First-principles data

## Tl2V3O8 (P4bm)
r²SCAN+U results
volume: 16.7 Å³ per atom

## Sr2HfGeO6 (I4/m), (100) surface
DFT (r2SCAN) results
surface energy: 1.40 J/m²